Simulation summary

formula, space group, method, result
TaVC2, "R-3m, No. 166", r2SCAN, ΔE_f -0.64 eV per atom
Hg3SSeBr2, "C2, No. 5", PBE, unit-cell edge length a 13.46 Å; unit cell dimension b 9.560 Å; c-axis lattice parameter 9.559 Å; β (conventional cell) 134.7 °